r²SCAN predicts that Cs2Pt4Zn3 in Ibam has a calculated band gap of 0.0 eV.
r²SCAN predicts that CsCl-type TiTc has a density of 8.20 g/cm³, a cohesive energy of 6.00 eV/atom and a states at Fermi level of 0.791 per eV per atom.
r²SCAN predicts that K3SrNb2Mo2O12 in C2/c has a formation energy of -2.6 eV/atom.
r²SCAN gives HfGeS in P4/nmm a net magnetic moment of 0.0 μB/atom.
r²SCAN predicts that Hf2VAu in Imm2 has a volume of 19 Å³/atom.
r²SCAN predicts that PdTl in P213 has a bulk modulus of 91 GPa.
r2SCAN+U gives NiCr2ReO6 in R-3 a volume of 11 Å³/atom.
r²SCAN predicts that CuGaO in P-3 has a density of 7.49 g/cm³, an energy above competing phases of 80 meV/atom, a cohesive energy of 4.32 eV/atom and a states at Fermi level of 0.14 per eV per atom.